Computed values

Q: What does r²SCAN give for an O atom (bonded to 1 In, 1 Ga and 1 Zn; 3.63 Å from the defect) at interstitial H (charge -1; as a hydroxyl; nearest metals Zn at 2.4 Å, Zn at 2.4 Å, Zn at 2.4 Å, Zn at 2.9 Å and Zn at 3.0 Å) in amorphous-phase InGaZnO4 (remark: such values missed their lab check; a learned potential made the glass; metals trap two of the electrons, and in HSE06 such forms are almost never as stable as charge +1; includes a lasting rearrangement of the glass)?
A: The ¹⁷O quadrupole coupling C_Q (eQV_zz/h) is -4.30 MHz and the quadrupole asymmetry parameter η is 0.84.